crystal & space group & functional & result \\
\hline
Cs₂AgTaTe₄ & No. 70 & r2SCAN & bulk elastic modulus 13 GPa \\
ScHf₂Ta₃C₆ & No. 12 & r2SCAN & E_p,mid/E_p,max of the three principal plasma energies 0.98; flat-surface solar absorptance 50 %; luminous transmittance in daylight (10 nm film) 44 %; plasmonic FOM (−Re ε/Im ε) at 633 nm 0.00; optical reflectivity at a wavelength of 633 nm 28 %; reflectivity difference ΔR between polarisations at λ = 633 nm 2 points \\
Hg₂Si₃S₈(001) surface & No. 81 & r2SCAN+rVV10 & specific surface energy 0.34 J m-2 \\
Ba2PbInO6 & Fm-3m & r2SCAN+rVV10 & bulk elastic modulus 117 GPa \\